| formula | system | method | remark | core-level O 1s binding-energy shift (relative to its element's mean in the defect-free film) [eV] |
|---|---|---|---|---|
| InGaZnO₄ quenched into the amorphous state at 270 K ps⁻¹ | O atom (neighbours Ga at 1.83 Å (which has 4 O), Ga at 1.85 Å (4 O), Zn at 1.98 Å (5 O); 3.2 Å from the defect) at an O vacancy holding one H (charge +1; as H on metal; the missing O was bonded to 2 In and 2 Zn; nearest metals Zn at 2.0 Å, Zn at 2.0 Å, In at 2.1 Å, Zn at 3.2 Å and Ga at 3.3 Å) | r²SCAN ΔSCF | not checked against measurements; a learned potential made the glass; includes a lasting rearrangement of the glass; without the cell's charged background, about 0.2 eV higher per unit of positive charge | 0.11 |